Computed values

PBE run on KSrBr3 in P4/mbm, on the lattice of KSrCl3 finished: mean distance to the nearest neighbour = 2.970 Å, mean distance from the Br site to its 2 nearest neighbours = 2.889 Å
r²SCAN run on BaSrZr2O6 in P4/mmm, shear strain of +3.6% between the [100] and [001] directions finished: mean distance to the nearest neighbour = 2.255 Å, shortest distance from O to its first shell of neighbours = 2.089 Å, longest distance from O to its first shell of neighbours = 2.090 Å
PBE run on Pd5NiTe6 in P-3m1, -2.25% uniaxial strain along [0001], other dimensions held finished: mean distance to the nearest neighbour = 2.746 Å, shortest distance from Ni to its first shell of neighbours = 2.659 Å, longest distance from Ni to its first shell of neighbours = 2.711 Å
PBE run on SnGeSi10 in Cm, shear strain of +0.75% between the [001] and [010] directions finished: mean distance to the nearest neighbour = 2.382 Å, shortest distance from Sn to its first shell of neighbours = 2.526 Å, longest distance from Sn to its first shell of neighbours = 2.580 Å
PBEsol run on Mg2Zn3O5 in Imm2, -2.25% biaxial strain in the (001) plane, other dimensions held finished: mean distance to the nearest neighbour = 1.939 Å, shortest distance from Mg to its first shell of neighbours = 1.933 Å, longest distance from Mg to its first shell of neighbours = 1.940 Å
PBE run on V2W3N5 in P-6m2, uniaxial ε_[0001] = +2.4%, ε⊥ = 0 finished: mean distance to the nearest neighbour = 2.158 Å, shortest distance from V to its first shell of neighbours = 2.110 Å, longest distance from V to its first shell of neighbours = 2.136 Å
r²SCAN run on LaMg in Pm-3m, in the LaZn lattice finished: mean distance to the nearest neighbour = 3.251 Å, mean distance from the Mg site to its 8 nearest neighbours = 3.251 Å
LDA run on YCd in Pm-3m, in the TmCd lattice finished: mean distance to the nearest neighbour = 3.146 Å, mean distance from the Y site to its 8 nearest neighbours = 3.146 Å
PBE run on ZrCoSb in F-43m, in the ZrCoBi lattice finished: mean distance to the nearest neighbour = 2.695 Å, mean distance from the Sb site to its 4 nearest neighbours = 2.695 Å
LDA run on YScTa2O8 in C2, shear strain of +2.25% between the [100] and [010] directions finished: mean distance to the nearest neighbour = 1.947 Å, shortest distance from O to its first shell of neighbours = 1.864 Å, longest distance from O to its first shell of neighbours = 1.956 Å
PBEsol run on InGaPAs in P3m1, (0001) biaxial strain, ε∥ = +2.4%, ε⊥ = 0 finished: mean distance to the nearest neighbour = 2.503 Å, shortest distance from As to its first shell of neighbours = 2.473 Å, longest distance from As to its first shell of neighbours = 2.598 Å
PBE run on tetragonal hafnium dioxide, (001) biaxial strain, ε∥ = -3%, ε⊥ = 0 finished: mean distance to the nearest neighbour = 2.037 Å, shortest distance from Hf to its first shell of neighbours = 2.037 Å, longest distance from Hf to its first shell of neighbours = 2.037 Å